FePtPdNi (space group Pmmm, No. 47) was studied in PBE, where its net moment equals 1.19 μB per atom.

Within PBE, TaMo3As4 (space group P-6m2) (+1% uniaxial strain along [0001]) is found to have a calculated band gap of 0.00 eV.

Within PBE, CoPtPdMn (space group Pmmm, No. 47) (-1.6% axial strain in the [010] direction) is found to have a lattice constant a of 3.768 Å, a lattice constant b of 3.781 Å, a lattice constant c of 3.890 Å, a density of 12.45 g/cm³, a mean distance to the nearest neighbour of 2.669 Å and a shortest distance from Co to its first shell of neighbours of 2.669 Å.

CdSnSeTe (space group R3m) was studied in MACE-MPA-0 (machine-learned potential), where its energy of formation equals -0.39 eV per atom.